Computed values

Task: estimate the DFT-PBE result for B substituting for Si (site 1 of 3) in SiGe (P3m1) (1 in 12).
Answer: cell length a 3.919 Å, c 9.612 Å, average distance from the dopant site to its 4 nearest neighbors 2.143 Å and lattice volume change on a per-atom basis -3.502 %

Experiment gives BeO (P63mc) a = 2.7, c = 4.39 Å (hexagonal) and a density of 3.01 g/cm³ (α).
Q: What does DFT-PBEsol give for wurtzite beryllium oxide?
A: The cell length a is 2.696 Å, the c is 4.378 Å, the mass density is 3.014 g/cm3, the mean nearest-neighbor separation is 1.646 Å and the shortest interatomic distance is 1.646 Å.

Task: estimate the PBE+D3(BJ) result for P substituting for Se (next to 3 W) in TaWSe4 (P-6m2) (1 out of 16).
Answer: cell length a 3.354 Å, c 12.55 Å, average distance from the dopant site to its 3 nearest neighbors 2.420 Å and lattice volume change on a per-atom basis -1.082 %

Q: What does DFT-PBEsol give for Sn substituting for Ga in Ga2S2Te (I41md) (1 in 12)?
A: The cell length a is 7.101 Å, the c is 10.27 Å, the average distance from the dopant site to its 4 nearest neighbors is 2.678 Å and the lattice volume change on a per-atom basis is 1.551 %.